Simulation summary

formula; space group; case; method; calculated minimum vertical band gap [eV]
TiS2; P63mc; -; r2SCAN+D3(BJ); 0.593
beta-B2O3(0 1 0); -; d_slab = 9.2 Å; hybrid DFT (HSE06); 8.489